Calculated properties

[r2SCAN+rVV10] In4SbTe3 (I4/mmm, tetragonal): B0 = 53 GPa
[r²SCAN] CaAg2TeS4 (Imma, orthorhombic): fraction of incident sunlight absorbed by an opaque specimen = 53 %, visible transmittance T_vis at a film thickness of 10 nm = 23 %, spectral width of the hyperbolic regime = 0.00 eV, mean imaginary part of the interband dielectric function from 800 to 2500 nm = 11
[r²SCAN] EuTa2N4 (Cmcm): magnetic moment per atom = 0.00 μB/atom
[r2SCAN+rVV10] Li2InPaBr8 (P2/m): ΔHf = -1.42 eV atom⁻¹
[r2SCAN+U] Cr2PaMoO8 (C2, monoclinic): average Bader volume of Cr = 7.8 Å^3, average Bader volume of Pa = 14.6 Å^3, average Bader volume of Mo = 9.7 Å^3, average Bader volume of O = 11.2 Å^3
[r²SCAN] NiPt3Al2 (Cmmm, orthorhombic): mean Bader effective charge QB of Ni = 0.11 e, mean Bader effective charge QB of Pt = -1.48 e, mean Bader effective charge QB of Al = 2.16 e
[r2SCAN+rVV10] Ba2YGeS5 (Cmc21, orthorhombic): Ba 5d PDOS at EF (states/eV/Ba atom) = 0.006, Y 4d PDOS at EF (states/eV/Y atom) = 0.013, Ge 4s PDOS at EF (states/eV/Ge atom) = 0.099, Ge 4p PDOS at EF (states/eV/Ge atom) = 0.055, S 3p PDOS at EF (states/eV/S atom) = 0.026
[r²SCAN] PtCu3 (I4/mmm, tetragonal): plasma frequency = 5.48 eV, Fermi velocity vF (rms) = 7.10 ×10⁵ m/s, resistivity–mean free path product (ρλ) = 12.9 ×10⁻¹⁶ Ω m², plasma frequency along the direction where it is lowest = 5.26 eV, Drude plasma energy (maximum over directions) = 5.59 eV, figure of merit ρλ along the optimal transport axis = 12.5 ×10⁻¹⁶ Ω m²
[r2SCAN+rVV10] Y8CAs3Te4 (R-3m, rhombohedral): CIE 1976 lightness = 63, a* value = -2, yellowness (b*) = 0.00, chroma (C*ab) = 2
[HSE] Ba4As2Te (I41/amd, tetragonal): calculated E_gap = 1.26 eV
[r²SCAN] Ag2PdSnF8 (P-1), 119Sn Mössbauer spectrum: Sn IS vs. CaSnO3 or SnO2 = -0.17 mm/s, nuclear quadrupole splitting of Sn = -1.10 mm/s, Vzz(Sn) = 13.0 ×10²¹ V/m², EFG asymmetry parameter η at the Sn site = 0.38
[r²SCAN] Ba2Rh3Ge (R-3m, rhombohedral): density of states at the Fermi level = 0.45 per eV per atom
[r2SCAN+rVV10] La2MgSb4 (P-4m2, tetragonal): λ_dip (reflectance) = 700 nm, minimum reflectance of the dip = 33 %
[r²SCAN] GdYS2F2 (P4mm, tetragonal): conduction-band effective mass = 0.44 m0
[r2SCAN+U shifted to the HSE06 gap] LiCo(CO3)2 (R-3, rhombohedral): photon energy hν at the 1 per micron onset of direct absorption = 4.32 eV, calculated E_onset − Eg = 0.09 eV, photon energy hν at the 10 per micron onset of direct absorption = 4.38 eV, direct absorption coefficient at 589 nm = 0.00 per μm, photovoltaic efficiency limit of a 0.5 μm film from direct optical transitions = 0.0 %
[r2SCAN+rVV10] Cs2K5O2Br3 (I4/mmm, tetragonal): mean atomic volume = 31.4 Å^3/atom